| Formula | Symmetry | Case | Method | Remark | Total magnetic moment per atom [Bohr magnetons per atom] | lab value |
|---|---|---|---|---|---|---|
| double perovskite La2FeCoO6 | R-3 | -2.25% uniaxial deformation along [0001], cell otherwise fixed | PBEsol | - | 0.50 | - |
| CoNi7B4 | Cmm2 | - | optB86b-vdW | - | 0.06 | - |
| molybdenum indium oxide (Mo3InO9) | P6mm | - | HSE06 | - | 0.08 | - |
| B20 CrGe | P213 | -1.5% [111] uniaxial strain | PBEsol | - | 0.35 | - |
| cobalt tungsten silicide (Co5WSi4) | P4/mmm | - | PBEsol+SOC | - | 0.28 | - |
| intermetallic Co2PtPd | Pmmm | in the Co2PtCu lattice | PBEsol+SOC | - | 1.04 | - |
| CoCu4In | F-43m | - | LDA | - | 0.15 | - |
| intermetallic Fe5Ir | Cmmm | P = 5 GPa | r²SCAN-L | - | 2.23 | - |
| intermetallic Ni2Ag3 | I4/mmm | - | PBEsol | - | 0.19 | - |
| intermetallic Fe3Ir | P4/mmm | - | r2SCAN | - | 2.42 | - |
| Ag4Fe2Sn2Se7S | Pm | at 4 GPa | HSE06 | - | 0.00 | - |
| Fe2ClI5 | Amm2 | - | optPBE-vdW | - | 1.00 | - |
| intermetallic FePt4Pd | P4/mmm | ++− spin pattern | r2SCAN | - | 0.25 | - |
| intermetallic Co5Ni3 | Cmmm | +1.5% [100] uniaxial strain | PBEsol | - | 1.25 | - |
| chromium ruthenium zinc nitride (CrRu2ZnN) | P4/mmm | - | PBEsol+SOC | - | 0.45 | - |
| tin vanadium platinum selenide (SnVPt2Se8) | P2/m | - | GAM | - | 0.10 | - |
| PdF2-type NiF2 | Pa-3 | FM configuration | OFR2 | - | 0.67 | - |
| intermetallic CrPt3 | I4/mmm | FM configuration | PBEsol+SOC | - | 0.49 | CrPt3 (Cu3Au type, Pm-3m): saturation moment per atom 0.545 μB (0 K, ordered state) |
| intermetallic Fe6Co | R-3m | P = 1.5 GPa | HSE06 | - | 2.62 | - |
| zirconium nickel antimonide (ZrNi4Sb) | F-43m | -1.2% equibiaxial strain in (001) | r2SCAN | - | 0.18 | - |
| intermetallic Fe4CoSn2 | R-3m | - | PBEsol | - | 1.39 | - |
| intermetallic Co2CuIn | P4/mmm | - | PBEsol | doubtful: it relaxed to a cell whose proportions differ from the given one's by over 8% | 0.57 | - |
| K2H4CoS2O10 | P-1 | - | r2SCAN | - | 0.16 | - |
| USiS | P4/nmm | - | r2SCAN | - | 0.75 | - |